HISS predicts that WMoSc₂Mg₂O₈ (C2/m) (remark: not the ground state; doubtful: the cell and its end members may not have kept one structure) has an energy of mixing from MgScMoO4 and MgScWO4 in the Imma structure of -207.9 meV/atom.
r²SCAN gives Mg3Zn3S2Te4 (P3m1) (on the lattice of Cd3Zn3S2Te4) a lowest optical phonon at the zone centre (negative if imaginary) of 26.90 cm⁻¹.
PBEsol gives ScHfZr3 (Cm) (remark: without LO-TO splitting) a highest zone-center phonon of 201 cm⁻¹.
r²SCAN predicts that Ga₂S₂Te (I4₁md) (+1.5% biaxial strain in the (110) plane) has a theoretical smallest direct gap of 2.446 eV.
PBEsol gives Sc₂BAlN₄ (P3m1) a lowest optical phonon at the zone centre (negative if imaginary) of -169.6 cm⁻¹.
PET-OMat-S (machine-learned potential) predicts that Ba₆Se₃TeS₂ (C2/m) (-3% biaxial strain in the (001) plane) has a volume of 35.8 Å³ per atom.
OFR2 gives InAg₂Ba₂ (Immm) a formation energy of -0.35 eV per atom.
r²SCAN predicts that AlMgBa (I4/mmm) (+2% uniaxial strain along [110], other dimensions held) has a mean distance to the nearest neighbour of 3.159 Å, a shortest distance from Ba to its first shell of neighbours of 3.668 Å and a longest distance from Ba to its first shell of neighbours of 4.305 Å.
PBEsol predicts that ordered InP₀.₈₇₅As₀.₁₂₅ (R3m) (remark: doubtful: the gap is so narrow that the bands may be inverted) has an electron effective mass of 0.03 electron masses.
HSE06 predicts that Mo₃Nb₅ (Cmmm) has a formation energy of -0.07 eV per atom.
PET-OMAD-S (machine-learned potential) predicts that ordered Hf₀.₅Ti₀.₅Zn (Fm-3m) has a lowest optical phonon at the zone centre (negative if imaginary) of 172.5 cm⁻¹.
PBEsol predicts that ZnRuBa₂O₆ (Fm-3m) (-1% uniaxial strain along [111]) (remark: not the ground state; without LO-TO splitting) has a highest zone-center phonon of 721 cm⁻¹.
r²SCAN predicts that ordered In₀.₅Ga₀.₅Bi (P-4m2) (on the lattice of InGaSb2) has a mean distance to the nearest neighbour of 2.718 Å and a mean distance from the Bi site to its 4 nearest neighbours of 2.750 Å.
MS-PBEl gives CaLaZnIn (F-43m) a formation energy of -0.43 eV per atom.
DD-PBE0 gives InSbO3 (R3m) (at 6 GPa) a theoretical smallest direct gap of 5.510 eV.
r2SCAN+D3(BJ) gives Sn₂HfS₆ (R-3) a formation energy of -0.96 eV per atom.